Computed values

crystal	space group	system	method	BSE-calculated electron–hole binding energy of the lowest-lying spin-singlet exciton [eV]	first bright exciton energy above S1 [meV]	splitting between the lowest singlet and the first non-dark singlet [meV]	total oscillator strength f_tot of the first bright exciton [per nm³]	f_osc (first bright exciton, optimal polarization) [per nm³]	singlet–triplet energy gap ΔEST [meV]
boron trifluoride	P2₁2₁2₁, orthorhombic	gap: G0W0	the Bethe-Salpeter equation (on r²SCAN's bands)	4.199	1627	1602	0.20	0.6	228.0
Li₃Be₂(PO₄)F₄	I-4, tetragonal	-	the Bethe-Salpeter equation (on r²SCAN's bands)	1.710	724	80	0.24	0.7	214.8